First-principles data

We ran rev-vdW-DF2 on the surface reaction (CH₃)₂NNH₂(ads) → N(CH₃)₂(ads) + NH₂(ads) on CH₂CHCHCH₂-covered Ru(0001) (2.0 CH₂CHCHCH₂ per nm²) (surface cell area 1.02 nm²) and found that its nitrogen–nitrogen distance in the transition structure (bond being broken) is 1.84 Å, its rigid-slab imaginary frequency at the first-order saddle point, given as a positive number is 415 cm-1, its net QTAIM charge on the adsorbate in the transition state is -0.12 e and its E_ZPE(TS) − E_ZPE(IS) is -0.09 eV.